rev-vdW-DF2 predicts that the H-elimination step cyclo[C(CH2CH3)CCHCHCH]* → cyclo[C(CHCH3)CCHCHCH]* + H* on an Ru(10-15) slab (remark: this method missed its lab check) has an activation barrier relative to the adsorbed reactant of 0.44 eV.
optB88-vdW//rev-vdW-DF2 predicts that the reaction Al(N(CH3)2)(CH3)* → Al(CH3)* + N(CH3)2* on Mo(111) (remark: the same calculation in rev-vdW-DF2 missed its lab check) has an activation barrier relative to the adsorbed reactant of 0.46 eV.